DFT results

crystal & space group & system & functional & remark & result \\
\hline
Pca2₁ ZrO$_{2}$ with Ce on 12.5% of the cation sites, clustered on neighbouring sites & - & stress-free, Zr28Ce4O64 cell, uniform polarization reversal with oxygen crossing the cation planes, through Pbcm & PBEsol & not checked against measurements & polarization switching barrier 137.0 meV per formula unit; ΔE between final and initial polarization states, E$_{final}$ − E$_{initial}$, with dopants kept on their original sites 0.0 meV per formula unit; half the switched polarization along c 71.5 μC cm⁻² \\
diamond cubic Si & Fd-3m & vacancy of Si next to interstitial H, net spin 0 μB at charge +1 and 1 μB at charge 0 & DD-r²SCAN & such values missed their lab check & vertical emission energy for radiative electron capture at charge state +1 0.87 eV; vertical electron photoionization energy of the defect in charge state 0 1.12 eV; E$_{abs}$ for hole photoemission to the valence band from q = +1 (vertical) 0.28 eV \\
the reaction SiHF* → SiH* + F* on Ru(0001) & - & - & harmonic transition-state theory on rev-vdW-DF2 & this method missed its lab check on barriers; a bond is so stretched that an adsorbate may be little more than its pieces; the barrier may be far too high, as the path may not begin at the reactant's lowest pose & log10 of the forward rate constant in s⁻¹ at 200 °C -3.3; log10 of the forward rate constant in s⁻¹ at 300 °C -0.5; log10 of the forward rate constant in s⁻¹ at 400 °C 1.5 \\
Zn-Ta co-doped wurtzite GaN with 16.7% Zn and 8.33% Ta on the cation sites & - & stress-free, one quasi-random Ga36Zn8Ta4N48 cell, uniform polarization reversal through the layered hexagonal structure & r2SCAN & not checked against measurements & polarization switching barrier 380.4 meV per formula unit; ΔE between final and initial polarization states, E$_{final}$ − E$_{initial}$, with dopants kept on their original sites 1.5 meV per formula unit; half the switched polarization along c 130.8 μC cm⁻² \\